Computed values

Crystal  Case  Method  Smallest bond length d(Cu–Cu) [Å]  Longest Cu-Cu bond distance [Å]  Surface–adsorbate Cu–Cl bond length [Å]  Surface–adsorbate Cu–Ta bond length [Å]
bare (111)-oriented copper surface  surface Cu atom (bonded to 9 Cu, and to Cl and Ta of the adsorbate; 0.1 Å above the adsorbate-free surface's top heavy atom) beside intact adsorbed TaCl5, surface concentration Γ = 1.14 nm⁻²  r²SCAN+rVV10  2.53  2.59  2.39  2.97